Computed values

At the rev-vdW-DF2 level, trigonal ordered WS1.5Se0.5 (P3m1, trigonal) shows a computed widest band gap in the vicinity of the Fermi level of 0.905 eV and a computed E_gap (HOMO-LUMO) of 0.905 eV.